DFT results

Crystal, Space group, System, Method, Remark, Result
Cu3ClI2, Imm2, -, evGW@r²SCAN, -, computed E_gap 2.6 eV
CaWO4 (calcium tungsten oxide), I41/a, under +2.25% shear between [110] and [001], DFT-r2SCAN, -, average nearest-neighbor distance 1.902 Å; shortest bond length from O to its first coordination sphere 1.797 Å; distance from O to its farthest first-shell neighbor 1.800 Å
Mg2ZrSnO6, R3, -, rigid-ion Morse (force field), -, arithmetic mean of the Voigt and Reuss shear moduli 97.62 GPa; E_VRH 248.8 GPa; elastic stiffness c11 306.1 GPa; elastic stiffness c12 115.2 GPa; elastic stiffness c13 129.0 GPa; elastic stiffness c33 294.7 GPa
In2Zr2Se3S3, Pm, -, DFT-r2SCAN, -, length of lattice vector a 6.629 Å; unit-cell edge length b 6.420 Å; unit-cell parameter c 6.670 Å; crystallographic density D_x 5.017 g/cc; average nearest-neighbor distance 2.667 Å; cell angle beta (conventional cell) 119.7 deg
Cd3Be2Te5, R3m, -, DFT-PBEsol, -, orientationally averaged effective hole mass (harmonic average) 0.241 m_e
WFe2AuN, P4/mmm, -, mBEEF, not the ground state, magnetic moment per atom 1.0 μB per atom
CS14, R-3m, 0.5 GPa, rVV10, -, lowest optical phonon frequency at Γ (imaginary shown as negative) 35.99 cm⁻¹
V2Ni12Si7, P-3, -, MACE-MPA-0 (machine-learned potential), -, arithmetic mean of the Voigt and Reuss shear moduli 43.45 GPa; E_VRH 119.5 GPa; elastic stiffness c11 270.6 GPa; elastic stiffness c12 106.6 GPa; elastic stiffness c13 170.7 GPa; elastic stiffness c33 159.4 GPa
VB4, Immm, -, PBEsol+DMFT, -, highest long-lived on-site d-electron moment in the paramagnetic (PM) phase 0.187 μ_B; maximum instantaneous local moment of a d shell 1.756 μ_B; mass enhancement m*/m 1.199
In2Al4P5Sb, P3m1, under biaxial strain of +0.5% in the (10-10) plane, DFT-HSE06, -, unit-cell parameter c 19.97 Å; crystallographic density D_x 3.594 g/cc; average nearest-neighbor distance 2.426 Å; shortest bond length from P to its first coordination sphere 2.363 Å; distance from P to its farthest first-shell neighbor 2.549 Å; lattice strain perpendicular to the (10-10) planes -0.340 %
Na6Bi2SC4O16, Fd-3, -, DFT-r2SCAN, -, atomic volume 13 Å^3/atom
Sn3GeO8, Immm, "biaxially strained by -2.4% in the (001) plane, cell otherwise fixed", GLLB-SC, -, "computed direct gap E_g,dir 3.886 eV"
TiMnPt2, P4/mmm, -, DFT-PBEsol, -, heat of formation -0.7 eV atom⁻¹
ScCo2C, P6222, 10 GPa, PBEsol+DMFT, -, highest long-lived on-site d-electron moment in the paramagnetic (PM) phase 0.189 μ_B; maximum instantaneous local moment of a d shell 1.414 μ_B; mass enhancement m*/m 1.373
HfNbAg, I4mm, -, DFT-r2SCAN, -, atomic volume 19 Å^3/atom
AlLiF6, Fm-3m, -, DFT-PBEsol, -, atomic volume 13 Å^3/atom